Simulation summary

## gallium antimonide, gallium-site sodium (NaGa), charge state -2, Na relaxed off-center, resembling an interstitial–vacancy pair
r²SCAN results
d(Na–Sb) for the 7th closest Sb atom among the neighbours of Na and of its initial site: 4.58 Å
stretching constant k(Na–Sb) for the 7th nearest Sb among atoms neighboring Na or its starting site: 0.1 eV/Å²